r²SCAN+rVV10//rev-vdW-DF2 run on the reaction CH3NH* → CH3N* + H* on Al-terminated NiAl(100) (remark: not checked against measurements) finished: reaction energy (each species adsorbed separately) = 0.39 eV
RPBE//rev-vdW-DF2 run on decomposition of surface-bound CH2C(O)CHC(O)O to surface-bound CH2C(O)CHCO and oxygen adatom on Pt(111) (remark: not checked against measurements) finished: reaction energy (each species adsorbed separately) = 0.38 eV
r²SCAN+rVV10//rev-vdW-DF2 run on CoCl2* + H* → CoCl* + HCl* at the Si-terminated (111) facet of CoSi2 with 10.8 H per nm² already preadsorbed, in-plane cell area 1.12 nm² (remark: this method puts whole depositions too far uphill) finished: reaction energy (each species adsorbed separately) = 1.06 eV
r²SCAN+rVV10//rev-vdW-DF2 run on the reaction SiH2SiH2* → 2 SiH2* on Sc/Si-terminated ScSi(010) (axes c < a < b) (remark: not checked against measurements) finished: reaction energy (each species adsorbed separately) = 0.05 eV
rev-vdW-DF2 run on conversion of adsorbed Al(C2H5)3 and adsorbed RuCl2(CO)3 into adsorbed Al(C2H5)3Cl and adsorbed RuCl(CO)3 on Al/Ru-terminated RuAl(110) (remark: this method puts whole depositions too far uphill; a bond is so stretched that an adsorbate may be little more than its pieces) finished: reaction energy (each species adsorbed separately) = 0.10 eV
RPBE//r²SCAN+rVV10 run on slab of Ge(110) whose top-layer atoms are each capped with one H, etch step (*Ge)(*GeH)GeCl2 → the surface without it + GeCl2(g) (GeCl2 leaving; once the site has reacted with 1 HCl), simulation cell of 1.36 nm² (remark: not checked against measurements) finished: reaction energy (to the adsorbed products, before desorption) = -0.55 eV
rev-vdW-DF2 on r²SCAN+rVV10 geometries run on hydrogenated amorphous silicon carbon nitride (SiCN:H) with 21 at.% H (model composition Si46N32C26H28), reaction Si-H + HBr → Si-Br + H2 of one molecule with one Si-H bond, at one 1.49 Å bond picked for a low transition state, with the attacked Si bonded to H at 1.49, N at 1.81, C at 1.94 and C at 2.13 Å, and the leaving H to 1 Si (remark: the same calculation in r2SCAN+rVV10 missed its lab check on reaction energies; the glass is a bond-switching model; this glass's gap and easiest reactions may be those of defects) finished: reaction energy (from the free gas and the empty glass, with the by-product removed to the gas, negative if favourable) = -0.83 eV
r²SCAN+rVV10//rev-vdW-DF2 run on the reaction AlBr* + H* → Al* + HBr* on Al-terminated D023-ZrAl3(110) (remark: this method puts whole depositions too far uphill) finished: reaction energy (each species adsorbed separately) = 1.73 eV